When In migration by the vacancy mechanism in Ta2C (P-3m1) (on Ta's site, paired with a vacancy of Ta, rich limits set by the pure elements or spontaneous vacancies, ignoring other compounds) is calculated with r²SCAN (remark: this method missed its lab check; diffusion in real samples may be far faster), the Q with thermal equilibrium vacancies (Ta-rich limit) is 8.51 eV and the Q with thermal equilibrium vacancies (C-rich limit) is 7.41 eV. When La migration by the vacancy mechanism in Hf (P63/mmc) (on Hf's site, paired with a vacancy of Hf) is calculated with optB86b-vdW on r2SCAN geometries (remark: the same calculation in r2SCAN missed its lab check on differences between solutes), the diffusion activation energy at the equilibrium vacancy concentration is 2.95 eV and the Q at fixed vacancy concentration is 0.63 eV. We ran RPBE on r2SCAN geometries on vacancy-assisted aluminum migration in RhSi (rhodium monosilicide) (Pnma) (on Si's site, paired with a vacancy of Si, axes b < a < c, rich limits set by the pure elements or spontaneous vacancies, ignoring other compounds) (remark: the same calculation in r2SCAN missed its lab check; diffusion in real samples may be far faster) and found that its Q with thermal equilibrium vacancies (Rh-rich limit) is 2.00 eV and its Q with thermal equilibrium vacancies (Si-rich limit) is 3.58 eV. We ran optB86b-vdW on r2SCAN geometries on Re migration by the vacancy mechanism in HfC (Fm-3m) (on Hf's site, paired with a vacancy of Hf, rich limits set by the pure elements or spontaneous vacancies, ignoring other compounds) (remark: the same calculation in r2SCAN missed its lab check; a lower path may be missing; diffusion in real samples may be far faster) and found that its Q with thermal equilibrium vacancies (Hf-rich limit) is 12.52 eV and its Q with thermal equilibrium vacancies (C-rich limit) is 11.10 eV. When vacancy-assisted yttrium migration in Ni3Si (trinickel silicide) (Pm-3m) (on Ni's site, paired with a vacancy of Ni, rich limits set by the pure elements or spontaneous vacancies, ignoring other compounds) is calculated with RPBE on r2SCAN geometries (remark: the same calculation in r2SCAN missed its lab check; diffusion in real samples may be far faster), the Q with thermal equilibrium vacancies (Ni-rich limit) is 1.94 eV and the Q with thermal equilibrium vacancies (Si-rich limit) is 1.37 eV. We ran optB86b-vdW on r2SCAN geometries on vacancy-assisted iridium migration in MoC (molybdenum monocarbide) (P-6m2) (on Mo's site, paired with a vacancy of Mo, rich limits set by the pure elements or spontaneous vacancies, ignoring other compounds) (remark: the same calculation in r2SCAN missed its lab check; diffusion in real samples may be far faster) and found that its Q with thermal equilibrium vacancies (Mo-rich limit) is 9.12 eV and its Q with thermal equilibrium vacancies (C-rich limit) is 8.67 eV. When vacancy-assisted zirconium migration in NbC (columbium carbide) (Fm-3m) (on Nb's site, paired with a vacancy of Nb, rich limits set by the pure elements or spontaneous vacancies, ignoring other compounds) is calculated with optB86b-vdW on r2SCAN geometries (remark: the same calculation in r2SCAN missed its lab check; diffusion in real samples may be far faster), the Q with thermal equilibrium vacancies (Nb-rich limit) is 8.66 eV and the Q with thermal equilibrium vacancies (C-rich limit) is 8.53 eV. When vacancy-assisted antimony migration in Au (gold) (Fm-3m) (on Au's site, paired with a vacancy of Au) is calculated with RPBE on r2SCAN geometries (remark: the same calculation in r2SCAN missed its lab check on differences between solutes), the diffusion activation energy at the equilibrium vacancy concentration is 0.64 eV and the Q at fixed vacancy concentration is 0.35 eV.